DFT results

We ran r2SCAN molecular dynamics on a primary knock-on silicon atom in Si<sub>3</sub>N<sub>4</sub> (β-Si<sub>3</sub>N<sub>4</sub> type, single 56.3 eV recoil event from a site 4-fold coordinated by N, 182-atom simulation cell at 0 K, initial velocity along [-0.11 -0.13 0.24 1], 23° from head-on with a bonded atom, N lying 1.6 Å along the initial line of flight and 0.7 Å off it) and found that its time at which the potential energy reaches its maximum is 47.6 fs, its distance of the primary knock-on atom (PKA) from its initial position when the potential energy is highest is 2.27 Å, its N–N distance of closest approach in the simulation cell is 1.35 Å, its minimum N–Si pair separation r<sub>min</sub> attained in the simulation box is 1.15 Å and its Si–Si distance of closest approach in the simulation cell is 1.71 Å.